Computed values

* orthorhombic AgAuF₄ (Fmmm), Pb substituting for Ag, sublattice concentration 1/4: DFT (LDA) (remark: doubtful) net μ_spin per cell 0.325 μB, largest atomic spin magnetic moment 0.052 μB
* rhombohedral Bi₂TeI (R-3m), Br substituting for Te, 25% Br doping: r²SCAN+D4 (remark: doubtful) net μ_spin per cell 0.380 μB, largest atomic spin magnetic moment 0.157 μB
* hexagonal Co₂PBr (P-6m2), Fe substituting for Co, 25% Fe doping: DFT (PBE) (remark: doubtful) net μ_spin per cell 1.968 μB
* trigonal Ga₂SeS (P3m1), Cd substituting for Ga (site 4 of 4), sublattice concentration 1/16: hybrid DFT (HSE06) (remark: doubtful) net μ_spin per cell 0.500 μB, largest atomic spin magnetic moment 0.077 μB
* rhombohedral Al₂PAs (R3m), neutral vacancy on the Al sublattice (next to 1 As and 3 P), supercell size: 28 atoms: HSE06+D3(BJ) (remark: doubtful) net μ_spin per cell 2.999 μB
* orthorhombic LiHS (Pmc2₁), Br substituting for S (site 1 of 2), sublattice concentration 1/8: r²SCAN+D4 net μ_spin per cell 1 μB, largest atomic spin magnetic moment 0.345 μB
* GaInO3 (R32), Mg substituting for In, 1 in 8: DFT (PBEsol) (remark: doubtful: the moment doesn't fit the electron count, so bands are partly filled on this k-mesh) net μ_spin per cell 0.856 μB, largest atomic spin magnetic moment 0.048 μB
* triclinic Al₃InGa₂N₆ (P1), neutral vacancy on the Ga sublattice (site 2 of 2), supercell size: 36 atoms: DFT (LDA) net μ_spin per cell 3 μB, largest atomic spin magnetic moment 0.650 μB